Simulation summary

Crystal	Symmetry	System	Functional	Input bandgap (HSE06+SOC) [eV]
ordered SrSe0.5S0.5	#166	-	r2SCAN's bands fitted to HSE06's (with spin-orbit coupling)	3.07
Zn2GaO2N	#36	-	r2SCAN's bands fitted to HSE06's (with spin-orbit coupling)	2.61
Li4Ca3P4	#71	-	r2SCAN's bands fitted to HSE06's (with spin-orbit coupling)	0.56
kyawthuite (bismuth antimonate)	#15	-	r2SCAN's bands fitted to HSE06's (with spin-orbit coupling)	4.06
ZnAlPSe	#29	temperature: 900, bands: hse06, carriers: holes, doping: 19	r2SCAN's bands fitted to HSE06's (with spin-orbit coupling)	3.08
ScNbPd2Sn2	R3m	-	r2SCAN's bands fitted to HSE06's (with spin-orbit coupling)	0.63
CaMg5Sb4	#164	-	r2SCAN's bands fitted to HSE06's (with spin-orbit coupling)	0.67
CuGa3P2Se2	#42	temperature: 600, bands: hse06, carriers: holes, doping: 19	r2SCAN's bands fitted to HSE06's (with spin-orbit coupling)	1.25
NaCl-type barium polonide	-	-	r2SCAN's bands fitted to HSE06's (with spin-orbit coupling)	1.31
Ca3SnSe4	P4/mmm	-	r2SCAN's bands fitted to HSE06's (with spin-orbit coupling)	0.68
CdInSbTe	#29	temperature: 600, bands: hse06, carriers: holes, doping: 19	r2SCAN's bands fitted to HSE06's (with spin-orbit coupling)	0.75
Nb2SiTe4	#2	-	r2SCAN's bands fitted to HSE06's (with spin-orbit coupling)	0.36
Na2CdTeS	P3m1	-	r2SCAN's bands fitted to HSE06's (with spin-orbit coupling)	1.95
AgZn2InS4	#121	-	r2SCAN's bands fitted to HSE06's (with spin-orbit coupling)	2.18
Bi3InSe6	#160	-	r2SCAN's bands fitted to HSE06's (with spin-orbit coupling)	0.30
pyrite-type MgSe2	#205	-	r2SCAN's bands fitted to HSE06's (with spin-orbit coupling)	2.64
NaInO2	R-3m	-	r2SCAN's bands fitted to HSE06's (with spin-orbit coupling)	3.59
Mg2SnSiAs4	#82	-	r2SCAN's bands fitted to HSE06's (with spin-orbit coupling)	1.80
orthorhombic Sr2Ge	Pnma	-	r2SCAN's bands fitted to HSE06's (with spin-orbit coupling)	0.77
Tl2Ag2SnTe4	#42	-	r2SCAN's bands fitted to HSE06's (with spin-orbit coupling)	0.77
NaGaO2	Pna21	-	r2SCAN's bands fitted to HSE06's (with spin-orbit coupling)	4.69
Pb2Bi2Te4S	#164	-	r2SCAN's bands fitted to HSE06's (with spin-orbit coupling)	0.16
Cu2InAlSe4	I-4	-	r2SCAN's bands fitted to HSE06's (with spin-orbit coupling)	1.46
wurtzite zinc telluride	-	-	r2SCAN's bands fitted to HSE06's (with spin-orbit coupling)	1.87